Computed values

Within B3LYP-D4/C-PCM, the third intermediate in the aqueous cleavage of the Si-O bond of Si(OH)F2-OSi(OH)3 (a cluster model of SiO2) by water (3 further explicit waters, in pure water, associative path; at this point: adduct) is found to have a Si-O distance (bond to the leaving group) of 1.881 Å.